formula & method & remark & result \\
\hline
largely disordered LuNi on top of amorphous Al$_2$O$_3$ & r2SCAN & a learned potential made the glass & separated-electrode WF 3.029 eV; work of separation W$_{sep}$ without relaxation 4.491 J/m² \\
crystalline W$_3$TaN$_4$ on top of amorphous ZrO$_2$, interfacial oxygen 7 nm⁻² & r2SCAN & a learned potential made the glass & separated-electrode WF 6.482 eV \\
crystalline NbTaC$_2$ on top of amorphous ZrO$_2$, interfacial oxygen 2 nm⁻² & r2SCAN & a learned potential made the glass & separated-electrode WF 5.452 eV; work of separation W$_{sep}$ without relaxation 3.945 J/m² \\
largely disordered Ni$_3$Zr on top of amorphous Al$_2$O$_3$ & r2SCAN & a learned potential made the glass & separated-electrode WF 3.473 eV; work of separation W$_{sep}$ without relaxation 3.282 J/m² \\